We ran DFT (PBEsol) on Ru$_2$Ni$_3$AlSi$_4$ (Cmmm) (remark: doubtful: the cell and its end members may not have kept one structure) and found that its energy of mixing from Ru2Ni3Al5 and Ru2Ni3Si5 in the Cmmm structure is -50.54 meV/atom.